DFT results

Calculations on a neutral Pd vacancy in PdS (P-3m1) (under +2% of biaxial strain in the (0001) plane, 36-atom cell) with PBEsol yield a density of states N(E) averaged over approximately E$_F$ ± 0.4 eV of 0.602 states/eV per atom. With PBEsol, we obtain for orthorhombic MnFe$_3$Co$_2$Ni$_4$ (Pmm2, orthorhombic) (remark: doubtful) a density of states N(E) averaged over approximately E$_F$ ± 0.4 eV of 1.097 states/eV per atom, a degree of spin polarisation around E$_F$ of -32.48 %, a shear modulus (VRH average) of 114.4 GPa, a Hill Young's modulus E$_H$ of 290.0 GPa, a maximum spin magnetic moment on a single atom of 2.615 Bohr magnetons and an E$_{mix}$ (ref. MnFe$_5$Ni$_4$ and MnCo$_5$Ni$_4$, both Pmmm) of -0.976 meV/atom. With HISS, we obtain for a neutral Ni antisite on the Ru site in tetragonal RuCoNiAl (I$\bar{4}$m2, tetragonal) (32-atom cell) a density of states N(E) averaged over approximately E$_F$ ± 0.4 eV of 0.258 states/eV per atom, a degree of spin polarisation around E$_F$ of -5.50 %, a total spin magnetic moment of the cell of 30.1 Bohr magnetons and a maximum spin magnetic moment on a single atom of 2.344 Bohr magnetons. Calculations on Fe on the Ni site in orthorhombic CoNi$_2$Cu$_3$Al$_6$ (Cmmm, orthorhombic) (1 in 4) with r2SCAN yield a density of states N(E) averaged over approximately E$_F$ ± 0.4 eV of 0.288 states/eV per atom and a degree of spin polarisation around E$_F$ of -9.29 %. Calculations on a neutral Pt vacancy (next to 12 Pt) in tetragonal MoPt$_7$ (I4/mmm, tetragonal) (40-atom cell) with r2SCAN+SOC yield a density of states N(E) averaged over approximately E$_F$ ± 0.4 eV of 1.060 states/eV per atom. With PBEsol, we obtain for Ag on the Au site in tetragonal Ni$_2$AuIn (P4/mmm, tetragonal) (1 in 8) (remark: doubtful: the average over energy may be far from the value at the Fermi level itself, and can even change the other way) a density of states N(E) averaged over approximately E$_F$ ± 0.4 eV of 0.572 states/eV per atom. With BEEF-vdW, we obtain for trigonal Ta$_4$WC$_2$N$_3$ (P3m1, trigonal) a density of states N(E) averaged over approximately E$_F$ ± 0.4 eV of 0.294 states/eV per atom. Calculations on hexagonal Y$_3$Au$_5$ (P$\bar{6}$2m, hexagonal) with r2SCAN yield a density of states N(E) averaged over approximately E$_F$ ± 0.4 eV of 0.580 states/eV per atom, a shear modulus (VRH average) of 34.19 GPa, a Hill Young's modulus E$_H$ of 92.10 GPa, a stiffness matrix element C11 of 154.0 GPa, a stiffness matrix element C12 of 88.49 GPa and a stiffness matrix element C13 of 73.14 GPa.